crystal	theory	remark	Allen-Feldman thermal conductivity at 300 K [W/(m K)]	thermal diffusivity at 300 K [mm²/s]
amorphous silicon lithium strontium oxide (Li/(Si+Li+Sr) = 0.25, Sr/(Si+Li+Sr) = 0.25)	r²SCAN+rVV10	a learned potential made the glass; this method failed its lab check; its conductivities tend to be low	0.695	0.337
a-Ge-Te-As (34 at.% Te and 31 at.% As, balance Ge)	r²SCAN+rVV10	a learned potential made the glass; this method failed its lab check; its conductivities tend to be low	0.166	0.120